crystal, symmetry, system, theory, remark, result
gaseous Rh(NO), -, name: nitrosylrhodium, r²SCAN-D4//ωB97X-D3(BJ), not checked against measurements; the double hybrid and the other functionals disagree, vertical ionization potential 8.18 eV
wurtzite CdS, P63mc, "Fe on Cd's site, in the growth that favours it most, with chemical potentials relative to the elements of 0 eV for Fe and -0.5 eV for Cd", r²SCAN+rVV10 with HSE06 band edges, not checked against measurements, energy of formation for net charge +1 with the electron chemical potential at the VBM -0.84 eV; energy of formation for net charge 0 with the electron chemical potential at the VBM 0.33 eV; energy of formation for net charge -1 with the electron chemical potential at the VBM 3.11 eV; formation energy ΔEf with the Fermi level at the center of the bandgap 0.27 eV
"H-terminated Si(100)-(2×1), one H per surface dimer atom", -, "reaction Si-H* + Si2Cl6 → Si-Cl* + SiH(SiCl3)Cl2, at a gas pressure of 10 Pa, in a 1.18 nm² simulation cell", transition-state theory on ωB97M-V//r²SCAN+rVV10, r2SCAN+rVV10 missed its lab check on sticking probabilities, "log10 of the site-normalized net reaction rate in s⁻¹ at 150 °C, with competing channels neglected -14.1; log10 of the site-normalized net reaction rate in s⁻¹ at 250 °C, with competing channels neglected -11.5; log10 of the site-normalized net reaction rate in s⁻¹ at 350 °C, with competing channels neglected -9.8; log10 of the site-normalized net reaction rate in s⁻¹ at 450 °C, with competing channels neglected -8.5"
Al self-diffusion along the coherent interface of Al(111) with Ti-terminated TiN(111), -, "lattices matched 1:1 by surface cells, in-plane rotation 0°, TiN lattice strained to fit by -5.6% and -5.6%", DFT-PBEsol, the same calculation in r2SCAN missed its lab check; an idealized interface; may depend on the cell's width, energy required to form an Al self-interstitial 2.86 eV
gas-phase reaction GaEt3(OMe2) → GaEt3 + Me2O, -, -, PBE0-D3(BJ), this method missed its lab check, reaction enthalpy for bond cleavage at 298 K 46.1 kJ mol⁻¹; entropy of reaction at 298 K and 1 bar 151 J/(mol K)
bare TiN(100) surface, -, "reaction Ru(PhEt)(Et-chd) → Ru(PhEt)* + Et-chd* (Ru(PhEt)(Et-chd) = (1-ethyl-1,4-cyclohexadiene)(ethylbenzene)ruthenium) at a full inhibitor layer of trimethoxy(propyl)silane (bound by Si(nPr)(OMe)3 → SiC5H13O2* + CH3O*; 1.7 per nm²), less one molecule per cell,, at a gas pressure of 10 Pa, in a 1.78 nm² simulation cell", transition-state theory on rev-vdW-DF2//r²SCAN+rVV10, "not checked against measurements; from a constrained structure, not a true saddle; the top may be a constrained point on the way into the layer; with estimated vibrations", Arrhenius parameter Ea for the rate constant from the adsorbed state at 250 °C 1.27 eV; log10 of the rate constant from the adsorbed state in s⁻¹ at 250 °C 3.5; log10 of the backward rate constant (s⁻¹) at 250 °C -5.5; log10 of the reactive uptake coefficient at 250 °C -7.6
gas-phase reaction SiF4(OMe2) → SiF4 + Me2O, -, -, ωB97M-V//PBE0-D3(BJ), not checked against measurements; a ligand is only loosely held, reaction enthalpy for bond cleavage at 298 K 21.6 kJ mol⁻¹; reaction free energy at 298 K and 1 bar -16 kJ mol⁻¹; reaction free energy at 500 K and 1 bar -44 kJ mol⁻¹; reaction free energy at 700 K and 1 bar -72 kJ mol⁻¹
SrTiO3, Pm-3m, "cubic perovskite structure, in shear on (001) along [100], other stresses relaxed", DFT (r2SCAN), "in r2SCAN the structure is unstable, or nearly so, even before it's strained", true shear stress at a shear strain of 21% 25.9 GPa; true shear stress at a shear strain of 24.5% 29.3 GPa; true shear stress at a shear strain of 28% 31.5 GPa; true shear stress at a shear strain of 31.5% 32.1 GPa; true shear stress at a shear strain of 35% 31.2 GPa